First-principles data

r2SCAN meta-GGA run on Ca4Cu2ZnSi3 (space group P21/m, no. 11) finished: formation energy per atom = -0.44 eV per atom
r²SCAN+rVV10 run on VBO4 (space group I-4, no. 82) finished: formation energy per atom = -2.50 eV per atom
HSE06 hybrid DFT run on Zn3Be2Te5 (space group Imm2) finished: formation energy per atom = -0.56 eV per atom
r2SCAN meta-GGA run on Y2Be2GeO7 (space group P-421m, no. 113) finished: formation energy per atom = -3.13 eV per atom
r2SCAN meta-GGA run on Ca3AsN (space group Im-3) finished: formation energy per atom = -1.29 eV per atom
r2SCAN meta-GGA run on Ba2Rh3IrP4 (space group P-4m2, no. 115) finished: formation energy per atom = -1.07 eV per atom
r2SCAN meta-GGA run on YbCu4Ag (space group F-43m, no. 216) finished: formation energy per atom = -0.18 eV per atom
vdW-DF3-opt2 run on HfP2S6 (space group Fdd2, no. 43) finished: formation energy per atom = -0.67 eV per atom
GGA-PBE run on CrBe (space group P4/mmm) finished: formation energy per atom = 0.04 eV per atom
r2SCAN meta-GGA run on nickel trialuminide (space group Pnma, no. 62) finished: formation energy per atom = -0.41 eV per atom [experiment: formation enthalpy = -36 kcal/mol (orthorhombic, 298 K)]
r²SCAN+rVV10 run on Th(NH2)N (space group P21, no. 4) finished: formation energy per atom = -1.09 eV per atom
r²SCAN+U run on Sr2MnFeO6 (space group R3m, no. 160) finished: formation energy per atom = -2.38 eV per atom